Calculated properties

single Br atom inserted into amorphous Ta36Si14N50, in one cell, at the highest saddle of the easiest endless path, with nearby atoms Si 2.23, Si 2.27, Ta 2.72, Ta 2.88, Ta 3.35, Ta 3.38, Ta 3.40 Å away; r²SCAN (remark: a learned potential made the glass; no mode is imaginary here, as the unstable one also moves the host); lowest of the three Br vibrational frequencies with host atoms fixed: 140 cm^-1; Br local vibrational mode (LVM) frequency (middle of three, fixed host): 195 cm^-1; highest of the three local vibrational mode (LVM) frequencies of Br in the frozen host: 246 cm^-1